DFT results

amorphous SiO2 with an OH coverage of 4.1 nm⁻², etch step (*O)2SiF2 + HF(g) + HF(g) → (*O)SiF3 + *OH + HF(g) (HF breaking the Si-O back bond, with a second HF as the proton's relay; once the site has reacted with 1 HF), starting geometry around one Si atom: Si-F bonds of 1.57 and 1.57 Å, Si-O bonds of 1.61 and 1.61 Å, in a cell of 1.45 nm²; ωB97M-V//r2SCAN+rVV10 (remark: not checked against measurements; one patch of a glass that a learned potential made; one site of one small amorphous model; the surface is metastable, as it has a lower form); E_coads of both molecules before reaction (negative if bound) -1.11 eV; energy change of reaction, separated reactants to products after desorption -0.52 eV; E_rxn at the best site found, isolated reactants to isolated products -0.58 eV; energy of the adsorbed products relative to the separated reactants, before desorption -0.84 eV; product desorption energy 0.32 eV